formula & symmetry & system & theory & result \\
\hline
tantalum nickel boride (TaNiB) & Cmcm & (1 3 1)-oriented surface, no spin & r²SCAN & surface formation energy 3.05 J/m² \\
lithium chromium technetium oxide (LiCrTc$_2$O$_6$) & R3 & - & r2SCAN+U & magnetization M 0.30 μB per atom \\
Mn-Ag compound Mn$_3$Ag & Cmcm & - & r²SCAN & bulk modulus 85 GPa \\
copper platinum silicide (Cu$_2$PtSi) & Pmmn & - & r²SCAN & magnetization M 0.00 μB per atom \\